Simulation summary

[scalar-relativistic MP2] isolated neutral Cr–Bi atom pair, lowest electronic state found, head-on collision, vs. center-of-mass energy (remark: not checked against measurements): distance of closest approach at 300 eV = 0.903 Å, distance of closest approach at 1000 eV = 0.660 Å, distance of closest approach at 3000 eV = 0.4756 Å
[transition-state theory on rev-vdW-DF2//r2SCAN+rVV10] Si(100) (2×1) reconstructed surface with every dimer atom capped by one H, trimethoxy(propyl)silane adsorbed, supercell area 1.18 nm², p_gas = 10 Pa (remark: not checked against measurements): log10 θeq of the intact molecule at 250 °C, neglecting reactions = -9.8
[harmonic transition-state theory on RPBE//rev-vdW-DF2] reaction Si2H6* → 2 SiH3* on Si-terminated MnP-type RhSi(011) (axes b < a < c) (remark: the barrier may be far too high, as the path may not begin at the reactant's lowest pose; only an estimate, as no saddle converged): decadic logarithm of the forward rate coefficient in s⁻¹ at 200 °C = 8.5, decadic logarithm of the forward rate coefficient in s⁻¹ at 300 °C = 9.6, decadic logarithm of the forward rate coefficient in s⁻¹ at 400 °C = 10.3, 300 °C reverse rate constant per site at unit coverages, log10(k/s⁻¹) = -2.1, log10 of the probability of reaction per surface impingement from the gas at 300 °C = -8.5
[scalar-relativistic LDA] isolated neutral B–Hg atom pair, lowest potential curve found, separated-atom asymptote set to zero (remark: not checked against measurements): E_int at R = 0.2 Å = 6347.6 eV, E_int at R = 0.25 Å = 3922.0 eV, E_int at R = 0.3 Å = 2581.0 eV, E_int at R = 0.35 Å = 1754.0 eV, E_int at R = 0.4 Å = 1226.0 eV, E_int at R = 0.45 Å = 882.5 eV
[PBEsol ΔSCF on r2SCAN+rVV10 geometries] (101)-oriented α-cristobalite SiO2 with a single-silanol surface concentration of 4.9 × 10¹⁴ cm⁻², surface O atom (bonded to H and Si, and to Al of the adsorbate; donating an H bond to O; 0.1 Å below the adsorbate-free surface's top heavy atom) beside the adsorbed product of the step O-SiMe3* + AlMe3 → O-AlMe2* + SiMe4 (earlier: SiMe3(NMe2) binds at O-H and loses NMe2 as HNMe2), adsorbate coverage of 0.61 per nm² (remark: its lab check passed, but had no case like this; the product may have lower forms): O 1s core ionization energy (relative to the vacuum level of the surface with no adsorbate, calibrated using one experimental peak) = 539.65 eV, O 1s CLS relative to the substrate component = 1.71 eV
[r2SCAN-D4//ωB97X-D3(BJ)] gaseous Mo(C6H6)(CO), name: (benzene)(carbonyl)molybdenum (remark: not checked against measurements): first vertical ionization energy = 6.57 eV, ionization energy (adiabatic) = 6.47 eV, VEA = 0.63 eV, adiabatic electron affinity EA_ad = 0.85 eV, first VDE of the corresponding monoanion = 1.01 eV
[HSE06 on r2SCAN geometries] amorphous 4:2:3 indium-gallium-zinc oxide, O atom (bonded to 4 In; 3.94 Å from the defect) at an O vacancy (charge 0; the missing O was bonded to 3 In and 1 Zn; nearest metals In at 1.8 Å, Zn at 1.8 Å, In at 2.5 Å, In at 3.1 Å and Zn at 3.6 Å) (remark: such values missed their lab check; a learned potential made the glass): nuclear quadrupole coupling constant C_Q of ¹⁷O = 2.29 MHz
[transition-state theory on RPBE with rev-vdW-DF2's prefactor] adsorbed Ir monomer on clean W2N(001) in the tetragonal β-Mo2N-type phase (remark: the same calculation in r2SCAN+rVV10 missed its lab check on barriers; the adatom is metastable, as it's lower once it enters or rearranges the surface; the surface is metastable, as it has a lower form): single-path hopping rate in the second most favorable direction at 25 °C = 2.3e-16 s⁻¹, single-path hopping rate in the second most favorable direction at 100 °C = 7.9e-11 s⁻¹, single-path hopping rate in the second most favorable direction at 250 °C = 0.00017 s⁻¹, single-path hopping rate in the second most favorable direction at 400 °C = 0.53 s⁻¹
[ωB97M-V//ωB97X-D3(BJ)] gaseous TaCl3(OiPr)⁻, anion of: trichloro(isopropoxo)tantalum (remark: spin-contaminated): GS spin multiplicity = 1
[r2SCAN on r2SCAN+rVV10 geometries] clean RuAl(110) slab, surface Ru atom (bonded to 6 Al and 4 Ru, and to O of the adsorbate; 0.1 Å above the adsorbate-free surface's top heavy atom) beside intact adsorbed CO2, adsorbate coverage of 1.00 per nm²: ground-state QTAIM charge of Ru = -1.36 e, Bader charge on Ru in the core-hole state, including the charge of the hole = -1.25 e
[ωB97X-D3(BJ)] gaseous SiHClI2⁻, doublet, anion of: chlorodiiodosilane: net Hirshfeld spin population at the Cl site = 0.05, Hirshfeld ρs per I atom = 0.24
[DD-PBE0 on r2SCAN geometries] one excess Ru atom in methyl-terminated silicate glass (SiCOH) having 2 methyl groups per 3 Si atoms, q = +1, mean over supercells (remark: not checked against measurements; the glass is a bond-switching model): Em (10 Å, from lowest-energy site) = 0.67 eV
[TASK on r2SCAN+rVV10 geometries] 2H-stacked WS2 (P63/mmc) in which niobium substitutes for 3.12% of the tungsten atoms (impurity density 5.7×10²⁰ cm⁻³), layered bulk, neutral dopants in a periodic supercell, undoped r2SCAN+rVV10 lattice parameters, without SOC (remark: the same calculation in HSE06 missed its lab check): m*h,opt = 0.750 m_e, Drude plasma frequency = 1.03 eV
[r2SCAN] absorbed moisture (a single H2O, molecular or as two -OH groups) in InGaZnO4 quenched to the amorphous state at 270 K/ps, at a site beside a void where it rests at charge 0 as two hydroxyls, with O bonded to Zn at 2.12 Å, In at 2.20 Å, In at 2.26 Å, and O bonded to Zn at 1.92 Å, In at 2.10 Å, Fermi level at the conduction band minimum, against water vapour (remark: a learned potential made the glass; not checked against measurements, and a related check on crystals missed; without dispersion; one site in one model): E_form, charge state 0 = -1.92 eV
[TASK] an O vacancy near the interface of monoclinic HfO2(001) on amorphous SiO2, 3.4 Å into the monoclinic HfO2 from interface 1, at a site bonded to 3 Hf (remark: one site in one model; a metastable level in HSE06; a nearby site is lower; a lower state of another sort isn't counted; the same calculation in HSE06 missed its lab check): thermodynamic transition level ε(+1/0) referenced to the valence band maximum of monoclinic HfO2 = 3.78 eV
[LAK on r2SCAN geometries] amorphous indium zinc oxide with an atomic In:Zn ratio of 1:5, O atom (neighbours Zn at 1.90 Å (which has 4 O), Zn at 1.93 Å (4 O), Zn at 2.05 Å (4 O), In at 2.30 Å (5 O); 2.5 Å from the defect) at interstitial H (charge 0; as H on metal; nearest metals Zn at 1.8 Å, In at 2.0 Å, Zn at 2.8 Å, Zn at 2.9 Å and Zn at 3.0 Å) (remark: a learned potential made the glass; the structure isn't a minimum in HSE06; this form is never the stable one in HSE06): Ns↑ − Ns↓ in the atom's PAW sphere = 0.004 electrons, p-orbital spin population in the atom's PAW sphere = 0.069 electrons
[PBEsol ΔSCF on r2SCAN+rVV10 geometries] Al2O3(0001) (α phase, clean surface), Cl atom (bonded to Al of the surface) of the adsorbed product of the step HfCl4 → HfCl3* + Cl*, adsorbate coverage of 0.73 per nm² (remark: its lab check passed, but had no case like this; the product may have lower forms): Cl 2p3/2 core ionization energy (relative to the vacuum level of the surface with no adsorbate, calibrated using one experimental peak) = 202.75 eV
[PBE0-D3(BJ)//ωB97X-D3(BJ)] gas-phase reaction MoOF4 + SiH3NHSiH3 → MoO(N(SiH3)2)F3 + HF, second reactant: a molecular model of an imide bridge; surface modeled: silicon nitride (remark: not checked against measurements): ΔH_rxn at 298 K = 24.1 kJ mol⁻¹
[LAK on r2SCAN geometries] amorphous indium gallium oxide with an atomic In:Ga ratio of 1:2, O atom (bonded to 3 Ga; 3.25 Å from the defect) at an O vacancy (charge 0; the missing O was bonded to 1 In and 2 Ga; nearest metals Ga at 1.6 Å, Ga at 1.7 Å, In at 2.2 Å, In at 3.3 Å and Ga at 3.5 Å) (remark: such values missed their lab check; a learned potential made the glass): nuclear quadrupole coupling constant C_Q of ¹⁷O = 5.93 MHz
[RPBE//r2SCAN+rVV10] bare α-MoO3(010), ligand transfer O* + NbCl5 → O-NbCl4* + Cl*, which hands Cl to a top Mo atom (originally bonded to 6 O), 1.29 nm² cell (remark: not checked against measurements; the slab may be too thin): reactant adsorption energy before reaction (negative means binding) = 0.48 eV, energy of reaction, separated reactants to product = 1.82 eV
[r2SCAN] amorphous 1:3:6 indium-gallium-zinc oxide, Zn atom (bonded to 4 O; 3.80 Å from the defect) at interstitial H (charge +1; as a hydroxyl; nearest metals Zn at 2.4 Å, Ga at 2.5 Å, Zn at 2.6 Å, Zn at 2.8 Å and Zn at 2.9 Å) (remark: such values missed their lab check; a learned potential made the glass): ⁶⁷Zn NQCC (C_Q) = -15.2 MHz, η (EFG) = 0.67
[rev-vdW-DF2] orthorhombic RuB2 (remark: not checked against measurements; has imaginary modes): ΔHf = -0.28 eV per atom
[harmonic transition-state theory on optB88-vdW//rev-vdW-DF2] reaction cyclo[CH(SiH2)CHCHCHCH]* → cyclo[CH(SiH)CHCHCHCH]* + H* on Si-terminated TiSi(210) (axes b < c < a) (remark: the same calculation in rev-vdW-DF2 missed its lab check on barriers): decadic logarithm of the forward rate coefficient in s⁻¹ at 200 °C = 10.4, decadic logarithm of the forward rate coefficient in s⁻¹ at 300 °C = 11.0, decadic logarithm of the forward rate coefficient in s⁻¹ at 400 °C = 11.4, 300 °C reverse rate constant per site at unit coverages, log10(k/s⁻¹) = 11.2
[r2SCAN] Ca_i in amorphous SiO2, charge 0 e, most stable site in each amorphous cell, cell-averaged (remark: this method missed its lab check; a learned potential made the glass): distance between Ca and the closest atom = 2.05 Å
[PBE0-D3(BJ)//ωB97X-D3(BJ)] gaseous MeNO2, name: nitromethane: first vertical ionization energy = 11.35 eV, ionization energy (adiabatic) = 10.98 eV
[harmonic transition-state theory on rev-vdW-DF2] the reaction CH3NC(CH3)NCH2* → CH3NC(CH3)NCH* + H* on Ni(111) (remark: this method missed its lab check on barriers): decadic logarithm of the forward rate coefficient in s⁻¹ at 200 °C = 8.6, decadic logarithm of the forward rate coefficient in s⁻¹ at 300 °C = 9.4, decadic logarithm of the forward rate coefficient in s⁻¹ at 400 °C = 10.0, 300 °C reverse rate constant per site at unit coverages, log10(k/s⁻¹) = 7.6, log10 of the probability of reaction per surface impingement from the gas at 300 °C = 0.0
[ωB97M-V//r2SCAN+rVV10] InMe3 adsorbed on bare Si0.5Ge0.5(100), with buckled dimers (p(2×2)), coverage 0.82 per nm², reacted: split into InCH3 (on Ge and Si), CH3 (on Ge) and CH3 (on Si), 2 In-C bonds opened (remark: the same calculation in r2SCAN+rVV10 missed its lab check; one random arrangement of the alloy): adsorption energy with surface reaction, referenced to the gas-phase molecule (exothermic negative) = -4.25 eV
[r2SCAN-D4/SMD//B3LYP-D4] aqueous cleavage of the Si-N bond of Si(SiH3)(NH2)2-NHSiH3 (a cluster model of silicon-rich nitride) by H3PO4, 3 additional explicit water molecules, 1 M etchant, associative mechanism (remark: this method missed its lab check; probably overstates the barrier, as another protonated group would leave first; ωB97M-V's Si-N barriers are far below those from measured etch rates): ΔG‡ at 25 °C (maximum rise in G from the reactants or any prior minimum) = 58.6 kJ mol⁻¹, log10 of the pseudo-first-order Eyring rate constant per bond in s⁻¹ at 25 °C and 1 mol/L etchant = 2.5
[ωB97X-D3(BJ)] gas-phase ligand-exchange reaction TiBr4 + BCl3 → TiBr3Cl + BBrCl2: Ti-Cl bond length in the first product (bond formed by the reaction) = 2.15 Å, Mayer bond order of the new Ti-Cl bond in the first product = 1.23, charge on Ti in the first product from Hirshfeld population analysis = 0.33 e, newly formed B–Br bond distance in product 2 = 1.90 Å, Mayer's bond order for the new boron-bromine bond in the second-listed product = 1.34, Hirshfeld charge on B in the second product = 0.14 e
[r2SCAN] [1-100] symmetric tilt grain boundary with (11-21) boundary plane in hcp Zr (remark: not checked against measurements; r2SCAN puts another bulk phase lower): ideal fracture energy referenced to plain, relaxed crystal surfaces = 3.42 J m⁻²
[r2SCAN+rVV10] GaN (wurtzite), Zn content 25% and Si content 25% of cation sites, zero stress, single Ga24Zn12Si12N48 SQS, homogeneous polarization switching via the nonpolar h-BN-like phase: transition-state cell volume normalised by the number of cation sites = 21.27 Å³, c/a at the transition state = 1.427, calculated energy band gap (at the transition state) = 1.47 eV
[ωB97M-V//r2SCAN+rVV10] a-Si3N4 surface bearing 4.3 NH2 groups and 4.3 NH groups per nm², reaction [C5H7O2]* + HfCl4 → Cl* + [C5H7O2]HfCl3 at a full inhibitor layer of acetylacetone (enol) (bound by Hacac + NH2* → C5H7O2* + NH3; 3.4 per nm²), less one molecule per cell,, 1.16 nm² periodic slab model (remark: not checked against measurements; its edge-sharing tetrahedra may be unusually reactive; one patch of a glass that a learned potential made; the separated products may be too high; the slab has a lower form): E(separated products) − E(separated reactants) = -0.19 eV